COH(a) → OH(a) + C(a) on the molybdenum (321) surface by RPBE//rev-vdW-DF2 (remark: not checked against measurements) => reaction energy for separately adsorbed reactants and products -1.79 eV
amorphous HfO₂ film surface with an areal OH density of 6.7/nm², reaction EtOH → OEt* + H* (by O-H scission; EtOH = ethanol), 1.19 nm² supercell by ωB97M-V//r²SCAN+rVV10 (remark: not checked against measurements; one patch of a glass that a learned potential made) => reaction energy from the separated reactants to the adsorbed products -1.03 eV
bare (111) face of copper, reaction Hf(NMe2)4 → Hf(NMe2)3* + NMe2* (Hf(NMe2)4 = tetrakis(dimethylamido)hafnium) at a full inhibitor layer of HCOOH (bound by HCOOH → CHO2* + ½ H2; 6.7 per nm²), 1.48 nm² supercell by r²SCAN+rVV10 (remark: not checked against measurements; the inhibitors move aside, over an unknown barrier) => reaction energy from the separated reactants to the adsorbed products -1.25 eV
reaction Ru(Me-amd)2(CO)2* → Ru(Me-amd)2(CO)* + CO* on Ru(10-15), Me-amd: N,N'-dimethylacetamidinate by optB88-vdW//rev-vdW-DF2 (remark: this method puts whole depositions too far uphill) => reaction energy for separately adsorbed reactants and products -1.07 eV
the reaction MoH* + H* → Mo* + H2* on Si-terminated tetragonal MoSi2(112) by rev-vdW-DF2 (remark: this method puts whole depositions too far uphill) => reaction energy for separately adsorbed reactants and products 0.88 eV
the reaction CN* → C* + N* on Al-terminated RuAl(100) by rev-vdW-DF2 (remark: not checked against measurements) => reaction energy for separately adsorbed reactants and products 0.72 eV
amorphous Ta₂O₅ film surface with an areal OH density of 4.7/nm², reaction O-[C3H9Si]* + Hf(NMe2)4 → O-Hf(NMe2)3* + [C3H9Si]NMe2 (Hf(NMe2)4 = tetrakis(dimethylamido)hafnium) at a full inhibitor layer of (dimethylamino)trimethylsilane (bound by SiMe3(NMe2) + H* → SiC3H9* + C2H7N; 3.9 per nm²), less one molecule per cell,, 1.27 nm² supercell by rev-vdW-DF2//r²SCAN+rVV10 (remark: not checked against measurements; one patch of a glass that a learned potential made; the slab has a lower form) => reaction energy from the separated reactants to the adsorbed products 0.29 eV, reaction energy from the separated reactants to the separated products -0.41 eV
α-cristobalite SiO2(101) with 4.9 single silanols per nm², reaction O-SiH2I* + H → O-SiHI* + H2 (hydrogen abstraction by a radical; following O-H* + SiH2I2 → O-SiH2I* + HI; the grafted Si is bonded to one O of the surface), 1.63 nm² cell by rev-vdW-DF2//r²SCAN+rVV10 (remark: not checked against measurements) => reaction energy from separated reactants to separated products -0.90 eV, relative energy of the adsorbed product state before desorption (separated reactants = 0) -1.00 eV, energy of desorption of the volatile reaction product 0.09 eV
clean TiN(100), reaction [C6H5N]H* + Mo(NtBu)2(NMe2)2 → [C6H5N]Mo(NtBu)2(NMe2)* + HNMe2 (Mo(NtBu)2(NMe2)2 = bis(tert-butylimido)bis(dimethylamido)molybdenum) at a full inhibitor layer of aniline (bound by aniline → C6H6N* + ½ H2; 4.5 per nm²), less one molecule per cell,, 1.78 nm² supercell by r²SCAN+rVV10 (remark: not checked against measurements) => reaction energy from the separated reactants to the separated products 1.54 eV
bare W(110), reaction MoF6 → MoF5* + F* at a full inhibitor layer of aniline (bound by aniline → C6H6N* + ½ H2; 2.0 per nm²), less one molecule per cell,, 1.48 nm² cell by r²SCAN+rVV10 (remark: not checked against measurements; other bonds change too) => reaction energy from the separated reactants to the adsorbed products -5.91 eV
Ti(CH₃)Cl* dissociation to TiCl* + CH₃* on Si-terminated TiSi₂ (C54) (111) by r²SCAN+rVV10//rev-vdW-DF2 (remark: this method puts whole depositions too far uphill) => reaction energy for separately adsorbed reactants and products -0.43 eV
Cl dissociation step SiClOC(CH₃)(CHC(CH₃)(O))(ad) → SiOC(CH₃)(CHC(CH₃)(O))(ad) + Cl(ad) on the Si-terminated RhSi(011) slab (MnP-type bulk cell with b < a < c) by r²SCAN+rVV10//rev-vdW-DF2 (remark: not checked against measurements) => reaction energy for separately adsorbed reactants and products 0.52 eV
the reaction Al(hfac)* → Al* + hfac* on Rh(211), hfac: hexafluoroacetylacetonate by optB88-vdW//rev-vdW-DF2 (remark: this method puts whole depositions too far uphill) => reaction energy for separately adsorbed reactants and products 1.15 eV
amorphous Al₂O₃ film surface with an areal OH density of 7.2/nm², reaction [C4H12NSi]* + Mo(PhEt)2 → [C4H12NSi]Mo(PhEt)* + PhEt (Mo(PhEt)2 = bis(ethylbenzene)molybdenum) at a full inhibitor layer of bis(dimethylamino)dimethylsilane (bound by SiMe2(NMe2)2 + H* → SiC4H12N* + C2H7N; 1.8 per nm²), 1.11 nm² supercell by r²SCAN+rVV10 (remark: not checked against measurements; one patch of a glass that a learned potential made; the slab has a lower form) => reaction energy from the separated reactants to the separated products 2.00 eV
AlBrI* → AlI* + Br* on Al/Sc-terminated Al₃Sc(111) by RPBE//rev-vdW-DF2 (remark: this method puts whole depositions too far uphill) => reaction energy for separately adsorbed reactants and products -0.17 eV
CH₂C* → CH₂* + C* on Al/Ir-terminated IrAl(110) by optB88-vdW//rev-vdW-DF2 (remark: not checked against measurements) => reaction energy for separately adsorbed reactants and products 1.16 eV
the reaction CH3CH2CH3* → CH3CH2CH2* + H* on Ni(111) by RPBE//rev-vdW-DF2 (remark: not checked against measurements) => reaction energy for separately adsorbed reactants and products 0.66 eV
conversion of the SiH₃OC(CH₃)(CHC(CH₃)(O)) adsorbate to acetylacetonate and SiH₃ adspecies at the Si-terminated (111) face of NiSi₂, acac: acetylacetonate by RPBE//rev-vdW-DF2 (remark: not checked against measurements; a lower, chelated state may have been missed) => reaction energy for separately adsorbed reactants and products -0.29 eV
scission of CH₂C* into CHC* and H* on γ-TiAl(110) terminated by Al by RPBE//rev-vdW-DF2 (remark: not checked against measurements) => reaction energy for separately adsorbed reactants and products -0.30 eV
the reaction (EtCp)* → cyclo[C(CHCH3)CHCHCHCH]* + H* on Ni-terminated δ-Ni2Si(100) (axes b < a < c) by r²SCAN+rVV10//rev-vdW-DF2 (remark: not checked against measurements) => reaction energy for separately adsorbed reactants and products -0.08 eV
reaction Co(iPr-dad)2* → Co(CH3CH(CH3)NCHCNCH(CH3)CH3)(iPr-dad)* + H* on Co/Si-terminated CoSi(100), iPr-dad: 1,4-diisopropyl-1,4-diazabutadiene by RPBE//rev-vdW-DF2 (remark: this method puts whole depositions too far uphill; an adsorbed state has a lower form, perhaps behind a barrier) => reaction energy for separately adsorbed reactants and products -1.40 eV
cleavage of hydrogen from surface-bound Si₃H₈, with SiH₃SiHSiH₃ and H both staying adsorbed, on NbSi₂(101̄2) terminated by silicon by r²SCAN+rVV10//rev-vdW-DF2 (remark: not checked against measurements) => reaction energy for separately adsorbed reactants and products -0.85 eV
NH₂N(ads) → NH₂(ads) + N(ads) on the Ir(111) surface by rev-vdW-DF2 (remark: not checked against measurements) => reaction energy for separately adsorbed reactants and products -1.06 eV
Al–ligand bond scission in Al(CH₃CH(CH₂)CH₃)3* giving Al(CH₃CH(CH₂)CH₃)2* + CH₃CH(CH₂)CH₃* on the Al/Ni termination of NiAl(110) by optB88-vdW//rev-vdW-DF2 (remark: this method puts whole depositions too far uphill) => reaction energy for separately adsorbed reactants and products -0.25 eV